Computed values

Within PBE0-D3(BJ) on r2SCAN+rVV10 geometries, one Xe atom in densified amorphous SiO2 (at one cell's bottleneck, in a ring of 8 Si and 8 O atoms, centred 1.69 Å from the nearest atom of the undisturbed glass, closest contact Xe to O 2.70 Å) (remark: not checked against measurements; the glass is a bond-switching model) is found to have a barrier to permeation (highest point of the easiest path through the glass, relative to the free gas) of 3.96 eV and a barrier to diffusion (highest point of the easiest path through the glass, relative to the lowest site) of 3.88 eV.